Computed values

[the study of adsorption in HSE06+D4 (starting from r²SCAN's structures)] ε1-Cu3Ge [Pmmn], (001) surface: adsorption energy of S by HSE06+D4 = -0.95 eV
[the study of adsorption in HSE06+D4 (starting from r²SCAN's structures)] Y2Se3 [C2/m, monoclinic], (131) face: adsorption energy of S by HSE06+D4 = -0.38 eV
[the study of adsorption in HSE06+D4 (starting from r²SCAN+rVV10's structures)] Sr3AlN3 [P63/m, hexagonal], (0001) face: adsorption energy of S by HSE06+D4 = -1.33 eV
[the study of adsorption in HSE06+D4 (starting from r²SCAN+rVV10's structures)] Zn2SbN3 [Imm2], (100) surface: adsorption energy of S by HSE06+D4 = 0.01 eV
[the study of adsorption in HSE06+D4 (starting from r²SCAN's structures)] cubic Sr2Si [Fm-3m, cubic], (111) face: adsorption energy of S by HSE06+D4 = -2.37 eV